Calculated properties

NbWS2Se2 [P-6m2], Sb substituting for W, 25% Sb
functional: PBE+D3(BJ)
remark: doubtful
D(E) averaged from about 0.4 eV below to about 0.4 eV above E_F: 0.541 states/eV per atom

ordered Hf₀.₅Ti₀.₅C [R3̄m, #166], neutral vacant C site (Va(C)), 28-atom cell
functional: PBE
D(E) averaged from about 0.4 eV below to about 0.4 eV above E_F: 0.206 states/eV per atom

WTe2 [Pmn21]
functional: rev-vdW-DF2
D(E) averaged from about 0.4 eV below to about 0.4 eV above E_F: 0.272 states/eV per atom

IrTe₂ [C2/m, #12]
functional: r²SCAN
D(E) averaged from about 0.4 eV below to about 0.4 eV above E_F: 0.242 states/eV per atom

β-brass (CuZn) [Pm-3m], Li substituting for Zn, 25% Li
functional: WC
D(E) averaged from about 0.4 eV below to about 0.4 eV above E_F: 0.268 states/eV per atom

Hf₅Zr₂N₇ [Immm, #71], Ta substituting for Hf (Ta(Hf)) (site 3 of 3), 20% Ta
functional: LDA
D(E) averaged from about 0.4 eV below to about 0.4 eV above E_F: 0.320 states/eV per atom

ε-Ag₃Sn [Pmmn, #59]
functional: r²SCAN
D(E) averaged from about 0.4 eV below to about 0.4 eV above E_F: 0.255 states/eV per atom

AuPb₄ [Ccce, #68]
functional: PBE
D(E) averaged from about 0.4 eV below to about 0.4 eV above E_F: 0.481 states/eV per atom

ZrOsP [P31m, #157], As substituting for P (As(P)) (next to 6 Os and 3 Zr), 1 in 9
functional: r²SCAN
remark: doubtful: the average over energy may be far from the value at the Fermi level itself, and can even change the other way
D(E) averaged from about 0.4 eV below to about 0.4 eV above E_F: 0.434 states/eV per atom

α-NiS [P63/mmc], Cu substituting for Ni, 16.7% Cu
functional: PBEsol
D(E) averaged from about 0.4 eV below to about 0.4 eV above E_F: 0.676 states/eV per atom

Li₂Fe₂CS [P4mm, #99], N substituting for C (N(C)), 1 in 4
functional: PBE
remark: doubtful
D(E) averaged from about 0.4 eV below to about 0.4 eV above E_F: 0.421 states/eV per atom

Si₂CGe [Cm, #8]
functional: RPBE
D(E) averaged from about 0.4 eV below to about 0.4 eV above E_F: 0.176 states/eV per atom

LiNbO3-type InFeO₃, Cd substituting for Fe (Cd(Fe)), 25% Cd
functional: PBEsol
remark: not the ground state
D(E) averaged from about 0.4 eV below to about 0.4 eV above E_F: 0.344 states/eV per atom
spin polarisation in the vicinity of the Fermi level: -70.85 %
net spin magnetic moment per cell: 12 Bohr magnetons
maximum site-projected spin moment: 3.946 Bohr magnetons

Be₃Ga [P6̄m2, #187], neutral antisite Be on the Ga sublattice (Be(Ga)), 48-atom cell
functional: r²SCAN
D(E) averaged from about 0.4 eV below to about 0.4 eV above E_F: 0.210 states/eV per atom

ordered TiSnS₂Te₀.₅Se₁.₅, two-dimensional structure
functional: PBE
D(E) averaged from about 0.4 eV below to about 0.4 eV above E_F: 0.307 states/eV per atom
alloy formation energy referenced to the corresponding TiSnS₂Se₂ and TiSnS₂Te₂ sheets: 3.986 meV atom⁻¹

HfZrN2 [Pm], B substituting for N (site 1 of 6), 1 in 12
functional: r²SCAN
D(E) averaged from about 0.4 eV below to about 0.4 eV above E_F: 0.288 states/eV per atom